Simulation summary

Within hybrid DFT (HSE06), a neutral Ru-on-Ge antisite (site 1 of 2) in BaLaRu2Ge2 (space group P4mm) (24-atom cell) (remark: doubtful: the average over energy may be far from the value at the Fermi level itself, and can even change the other way) is found to have a mean density of states in a window of roughly ±0.4 eV centred on E$_{F}$ of 0.452 states/eV per atom.
Al$_{3}$LaNi$_{2}$ (space group P6/mmm) was studied in DFT (r2SCAN), where its mean density of states in a window of roughly ±0.4 eV centred on E$_{F}$ equals 0.625 states/eV per atom.
The $\mathrm{V_{Rh}}^{×}$ defect (12-fold site) in BaGe$_{4}$Rh$_{6}$ (space group P$\bar{6}$m2) (33 atoms/cell) was studied in r2SCAN+SOC, where its mean density of states in a window of roughly ±0.4 eV centred on E$_{F}$ equals 0.390 states/eV per atom.
Within DFT (r2SCAN), GeNiSc (space group Pnma) is found to have a mean density of states in a window of roughly ±0.4 eV centred on E$_{F}$ of 0.463 states/eV per atom.
Ti2CuAl3 (space group P63/mmc) was studied in DFT (LDA), where its mean density of states in a window of roughly ±0.4 eV centred on E$_{F}$ equals 0.849 states/eV per atom, its spin polarization ratio near the Fermi energy equals -2.08 % and its max. atomic spin moment m$_{s}$ equals 0.123 Bohr magnetons.
The $\mathrm{P_{N}}$ defect (site 1 of 6) in Al$_{3}$AsB$_{4}$N$_{6}$ (space group R3m) (16.7% P-doped) was studied in vdW-DF, where its mean density of states in a window of roughly ±0.4 eV centred on E$_{F}$ equals 0.035 states/eV per atom.
Within hybrid DFT (HSE06), the $\mathrm{Bi_{Te}}$ defect (site 1 of 2) in GeSiTe$_{2}$Y$_{4}$ (space group P2/m) (sublattice concentration 1/8) is found to have a mean density of states in a window of roughly ±0.4 eV centred on E$_{F}$ of 0.217 states/eV per atom.
Within hybrid DFT (HSE06), CaAu6Si2 (space group P4/mmm) is found to have a mean density of states in a window of roughly ±0.4 eV centred on E$_{F}$ of 0.252 states/eV per atom.
The $\mathrm{Mo_{W}}$ defect in Pd$_{2}$W (space group I4/mmm) (20% Mo-doped) was studied in LAK, where its mean density of states in a window of roughly ±0.4 eV centred on E$_{F}$ equals 0.677 states/eV per atom.
Within r2SCAN-L, Ti2Au3 (space group I4/mmm) is found to have a mean density of states in a window of roughly ±0.4 eV centred on E$_{F}$ of 0.798 states/eV per atom, a spin polarization ratio near the Fermi energy of 25.20 % and a max. atomic spin moment m$_{s}$ of 0.649 Bohr magnetons.
Within optB88-vdW, Ba2Pd3AuSn4 (space group P-4m2) is found to have a mean density of states in a window of roughly ±0.4 eV centred on E$_{F}$ of 0.536 states/eV per atom.
Sr2CuO3 (space group Immm) was studied in DFT-PBEsol (remark: doubtful: it relaxed to a cell whose proportions differ from the given one's by over 8%), where its mean density of states in a window of roughly ±0.4 eV centred on E$_{F}$ equals 0.137 states/eV per atom.
Co$_{2}$FeNi$_{2}$ (space group I4mm) was studied in mBEEF, where its mean density of states in a window of roughly ±0.4 eV centred on E$_{F}$ equals 0.826 states/eV per atom, its spin polarization ratio near the Fermi energy equals -65.08 % and its max. atomic spin moment m$_{s}$ equals 2.847 Bohr magnetons.
The $\mathrm{Cd_{Al}}$ defect in 211 MAX phase AlCNb$_{2}$ (25% Cd-doped) was studied in PBEsol+SOC, where its mean density of states in a window of roughly ±0.4 eV centred on E$_{F}$ equals 0.418 states/eV per atom.
Within HSE12, HfPtSe$_{2}$Te$_{2}$ (space group P$\bar{3}$m1) is found to have a mean density of states in a window of roughly ±0.4 eV centred on E$_{F}$ of 0.090 states/eV per atom.
N substituting for Te in Bi2O2Te (space group I4/mmm) (1 in 5) was studied in hybrid DFT (HSE06) (remark: doubtful: a missing or small moment may come from starting with too little spin, or none), where its mean density of states in a window of roughly ±0.4 eV centred on E$_{F}$ equals 0.204 states/eV per atom.
Within BLYP, CuHfInNi (space group F$\bar{4}$3m) is found to have a mean density of states in a window of roughly ±0.4 eV centred on E$_{F}$ of 0.442 states/eV per atom.
HfSiTi (space group P31m) was studied in DFT (r2SCAN), where its mean density of states in a window of roughly ±0.4 eV centred on E$_{F}$ equals 0.569 states/eV per atom.
Within DFT-PBEsol, the $\mathrm{Sn_{Ga}}$ defect in D03 Fe$_{3}$Ga (space group Fm$\bar{3}$m) (25% Sn-doped) is found to have a mean density of states in a window of roughly ±0.4 eV centred on E$_{F}$ of 0.939 states/eV per atom, a spin polarization ratio near the Fermi energy of -27.61 %, a total spin magnetic moment of the cell of 23.58 Bohr magnetons and a max. atomic spin moment m$_{s}$ of 2.504 Bohr magnetons.
Within rSCAN, the $\mathrm{V_{Mg}}^{×}$ defect in Mg$_{2}$Pt$_{3}$Si (space group R$\bar{3}$m) (24 atoms/cell) is found to have a mean density of states in a window of roughly ±0.4 eV centred on E$_{F}$ of 0.265 states/eV per atom.
Within DFT-PBEsol, Co$_{5}$FeNi$_{12}$ (space group Cmmm) is found to have a mean density of states in a window of roughly ±0.4 eV centred on E$_{F}$ of 1.110 states/eV per atom, a spin polarization ratio near the Fermi energy of -61.21 % and a max. atomic spin moment m$_{s}$ of 2.674 Bohr magnetons.
The $\mathrm{V_{Mo}}^{×}$ defect in MoTa$_{3}$W$_{2}$ (space group Pm) (36 atoms/cell) was studied in HSEsol, where its mean density of states in a window of roughly ±0.4 eV centred on E$_{F}$ equals 0.677 states/eV per atom.
Within DFT-PBEsol, Au substituting for V in CV2 (space group P-3m1) (1 in 18) is found to have a mean density of states in a window of roughly ±0.4 eV centred on E$_{F}$ of 0.590 states/eV per atom.
The $\mathrm{Ga_{Co}}$ defect in Heusler Co$_{2}$FeGe (space group Fm$\bar{3}$m) (sublattice concentration 1/16) was studied in DFT-PBEsol, where its mean density of states in a window of roughly ±0.4 eV centred on E$_{F}$ equals 1.062 states/eV per atom, its spin polarization ratio near the Fermi energy equals -64.54 %, its total spin magnetic moment of the cell equals 41.51 Bohr magnetons and its max. atomic spin moment m$_{s}$ equals 2.800 Bohr magnetons.
Within hybrid DFT (HSE06), the $\mathrm{Au_{Ni}}$ defect in CoHfNi$_{4}$ (space group F$\bar{4}$3m) (sublattice concentration 1/16) is found to have a mean density of states in a window of roughly ±0.4 eV centred on E$_{F}$ of 0.398 states/eV per atom, a spin polarization ratio near the Fermi energy of -21.90 %, a total spin magnetic moment of the cell of 12.02 Bohr magnetons and a max. atomic spin moment m$_{s}$ of 1.941 Bohr magnetons.
Within DFT-PBEsol, the $\mathrm{V_{Mg}}^{×}$ defect in CuIrMg$_{3}$Y$_{3}$Zn (space group P3) (27 atoms/cell) is found to have a mean density of states in a window of roughly ±0.4 eV centred on E$_{F}$ of 0.776 states/eV per atom.
In$_{3}$Ni$_{2}$Sb (space group Fmm2) was studied in hybrid DFT (HSE06), where its mean density of states in a window of roughly ±0.4 eV centred on E$_{F}$ equals 0.364 states/eV per atom.
TiW5Al2 (space group P-4m2) was studied in DFT (r2SCAN), where its mean density of states in a window of roughly ±0.4 eV centred on E$_{F}$ equals 0.509 states/eV per atom.
The $\mathrm{V_{Rh}}^{×}$ defect (site 1 of 3) in Mo$_{3}$Rh$_{5}$ (space group Amm2) (32 atoms/cell) was studied in DFT-PBEsol, where its mean density of states in a window of roughly ±0.4 eV centred on E$_{F}$ equals 0.826 states/eV per atom.
Al$_{2}$BaSn$_{2}$ (space group P4/nmm) was studied in hybrid DFT (HSE06), where its mean density of states in a window of roughly ±0.4 eV centred on E$_{F}$ equals 0.296 states/eV per atom.
The $\mathrm{V_{Cu}}^{×}$ defect in CuSbTi (space group I4/mmm) (30 atoms/cell) was studied in DFT (r2SCAN), where its mean density of states in a window of roughly ±0.4 eV centred on E$_{F}$ equals 0.590 states/eV per atom.
AsCr$_{2}$ (space group P4/nmm) was studied in HSE03 (remark: doubtful: the run may have ended in a false, metastable or unconverged electronic or spin state), where its mean density of states in a window of roughly ±0.4 eV centred on E$_{F}$ equals 0.486 states/eV per atom, its spin polarization ratio near the Fermi energy equals 37.91 % and its max. atomic spin moment m$_{s}$ equals 3.682 Bohr magnetons. In the lab, it shows an ordered moment of 0.4 μB (Cu2Sb type, for Cr, M(I) site).